We ran DFT (PBE) on SnSiC2 in P-4m2 and found that its maximum zone-centre vibrational frequency of the computational cell is 697.1 cm-1 and its energy relative to the composition-weighted average of SiC and SnC in their F-43m forms is 110.2 meV/atom. When InAgRb2BrCl5 in I4mm, no. 107 is calculated with PET-MAD-S 1.6 (machine-learned potential), the maximum zone-centre vibrational frequency of the computational cell is 285.7 cm-1. When Na3Cs in P4/mmm, no. 123 is calculated with MACE-MPA-0 (machine-learned potential), the maximum zone-centre vibrational frequency of the computational cell is 95.61 cm-1. When Sn3Si in P-4m2, no. 115 is calculated with DFT (PBEsol), the maximum zone-centre vibrational frequency of the computational cell is 314.5 cm-1 and the ΔE_mix vs. Fd-3m Si and Fd-3m Sn is 108.4 meV/atom. We ran r2SCAN meta-GGA on luzonite AlGa3As4 in P-43m and found that its maximum zone-centre vibrational frequency of the computational cell is 362.2 cm-1 and its energy relative to the composition-weighted average of GaAs and AlAs in their F-43m forms is 3.176 meV/atom. We ran DFT (PBEsol) on Al2YLaO6 in R32, no. 155 and found that its maximum zone-centre vibrational frequency of the computational cell is 754.7 cm-1. When SnPb3Te2S2 in P4/mmm, no. 123 is calculated with MACE-MPA-0 (machine-learned potential), the maximum zone-centre vibrational frequency of the computational cell is 181.7 cm-1. When Cr2PbSnO8 in Immm, no. 71 is calculated with MACE-MPA-0 (machine-learned potential), the maximum zone-centre vibrational frequency of the computational cell is 642.0 cm-1 and the energy relative to the composition-weighted average of PbCrO4 and SnCrO4 in their Cmmm forms is 10.11 meV/atom. We ran MACE-MPA-0 (machine-learned potential) on Cd4TeSe3 in P-43m, no. 215 and found that its maximum zone-centre vibrational frequency of the computational cell is 154.1 cm-1 and its energy relative to the composition-weighted average of CdTe and CdSe in their F-43m forms is 14.61 meV/atom. When CO2 in P6_222, no. 180 is calculated with DFT (PBE), the maximum zone-centre vibrational frequency of the computational cell is 1204 cm-1. We ran PBE+D3(BJ)-ATM on GaAlSb2 in P-4m2, no. 115 and found that its maximum zone-centre vibrational frequency of the computational cell is 327.0 cm-1 and its energy relative to the composition-weighted average of GaSb and AlSb in their F-43m forms is 3.500 meV/atom. We ran PET-OMat-S (machine-learned potential) on Zn6Hg4Te5SSe4 in Pm, no. 6 and found that its maximum zone-centre vibrational frequency of the computational cell is 265.3 cm-1 and its energy relative to the composition-weighted average of Hg2Zn3S3Se2 and Hg2Zn3Te3Se2 in their R3m forms is 6.277 meV/atom.